First-principles data

compound	symmetry	system	functional	WF [eV]
YCoNiSi2	#119	(001)-oriented surface, top layer Y, then Si	r2SCAN	2.9
PdAuSe4	#10	(001)-oriented surface, top layer Se, then Au	r2SCAN	6.0
ScAg2Al	#225	(100)-oriented surface, top layer ScAl, then 2 Ag	r2SCAN	3.6
FeSn2	#140	(110)-oriented surface, top layer Sn, then 2 Fe	r2SCAN	4.4
Fe3Al2Si4	#63	(010)-oriented surface, top layer Si, then 2 Al	r2SCAN	3.9
C14 TaMn2	-	(0001)-oriented surface, top layer 3 Mn, then Ta	r2SCAN	4.3
Mn3Se4	#2	(011)-oriented surface, top layer Se, then Mn	r2SCAN	5.4
TiW3N4	#221	(100)-oriented surface, top layer W2N2, then TiWN2	r2SCAN	3.4